Simulation summary

Si(110) with adsorbed H covering the rest of the surface, band of the antisymmetric deformation of SiH3 bonded to Si (2 modes per cell) at the reacting site after the step Si2H6(g) → Si2H5* + H* (at two bonded surface atoms (bare Si and bare Si)), cell area 1.3 nm² / PBEsol (remark: not checked against measurements; the product may have lower forms; rough, from few k-points) / sum of the two in-plane components of the infrared intensity per cell 68 km/mol
α-cristobalite SiO2(101) with 4.9 single silanols per nm², band of the bend of OH bonded to Si (the lower in wavenumber of 2 such; one mode per cell) at the reacting site before the step O-H* + SiPh(OMe)3 → O-SiPh(OMe)2* + MeOH, 1.6 nm² cell / PBEsol (remark: not checked against measurements; rough, from few k-points) / sum of the two in-plane components of the infrared intensity per cell 73 km/mol